rev-vdW-DF2 gives AlSBr (P3m1) a cell volume per atom of 21.9 Å^3/atom.
r2SCAN gives Hf2V3Pt (R-3m) (+1.5% uniaxial strain along [0001]) a cell volume per atom of 16.3 Å^3/atom.
PBEsol gives SrOsRuO6 (P312) a min. optical phonon freq. at Γ (imag. as negative) of 104.9 cm-1.
PBEsol predicts that Al3P2As (C222) (at 4.5 GPa) has a cell volume per atom of 20.2 Å^3/atom.